Simulation summary

r²SCAN+rVV10 predicts that 1T-Gd2CBr2 has a nearest neighbours (Gd–C) of 2.58 Å and a nearest neighbours (Gd–Br) of 2.92 Å.
r²SCAN+rVV10 gives monoclinic CdIrCl6 (cadmium iridium chloride) (space group C2) a nearest neighbours (Ir–Cl) of 2.32 Å and a nearest neighbours (Cd–Cl) of 2.61 Å.
r2SCAN predicts that silicon clathrate V has a nearest neighbours (Si–Si) of 2.32 Å.
r²SCAN+rVV10 gives LiPbI3 (space group P21/m) a nearest neighbours (Li–I) of 2.73 Å and a nearest neighbours (Pb–I) of 3.19 Å.
r2SCAN gives LaAsO4 (space group I41/a) a nearest neighbours (As–O) of 1.70 Å and a nearest neighbours (La–O) of 2.51 Å.
r2SCAN gives tetragonal Zr8Pd3In intermetallic (space group P4/mmm) a nearest neighbours (Zr–Pd) of 2.90 Å and a nearest neighbours (Zr–In) of 3.11 Å.
r2SCAN gives rhombohedral La5Co19 intermetallic (space group R-3m) a nearest neighbours (Co–Co) of 2.34 Å and a nearest neighbours (La–Co) of 2.98 Å.
r2SCAN gives Ca2MnRh3 (space group R-3m) a nearest neighbours (Mn–Rh) of 2.60 Å and a nearest neighbours (Ca–Rh) of 3.02 Å.
r2SCAN predicts that orthorhombic Sc6Ir5Zn intermetallic (space group Immm) has a nearest neighbours (Sc–Ir) of 2.78 Å and a nearest neighbours (Sc–Zn) of 2.81 Å.
r2SCAN gives Nb2PtGa (space group P21/m) a nearest neighbours (Pt–Ga) of 2.70 Å, a nearest neighbours (Nb–Ga) of 2.73 Å and a nearest neighbours (Nb–Nb) of 2.75 Å.
r2SCAN gives monoclinic CaY3Zr2N6 (calcium yttrium zirconium nitride) (space group C2/m) a nearest neighbours (Zr–N) of 2.20 Å, a nearest neighbours (Y–N) of 2.35 Å and a nearest neighbours (Ca–N) of 2.44 Å.
r2SCAN predicts that HfTi6Sn4 (space group R-3m) has a nearest neighbours (Ti–Ti) of 2.79 Å, a nearest neighbours (Hf–Sn) of 2.83 Å and a nearest neighbours (Ti–Sn) of 2.85 Å.
r2SCAN gives orthorhombic CuSbS (space group Pnma) a nearest neighbours (Cu–S) of 2.28 Å and a nearest neighbours (Sb–S) of 2.48 Å.
r2SCAN predicts that rhombohedral Cs2AlPu3O12 (cesium aluminum plutonium oxide) (space group R-3m) has a nearest neighbours (Al–O) of 1.90 Å, a nearest neighbours (Pu–O) of 1.91 Å and a nearest neighbours (Cs–O) of 3.23 Å.
r2SCAN predicts that tetragonal iron palladium (space group P4/nmm) has a nearest neighbours (Fe–Fe) of 2.53 Å and a nearest neighbours (Fe–Pd) of 2.57 Å.
r²SCAN+rVV10 gives monoclinic C4H5N5O2 (space group P2_1/c) a nearest neighbours (H–O) of 0.97 Å, a nearest neighbours (H–N) of 1.02 Å, a nearest neighbours (C–N) of 1.15 Å, a nearest neighbours (C–O) of 1.24 Å and a nearest neighbours (N–N) of 1.32 Å.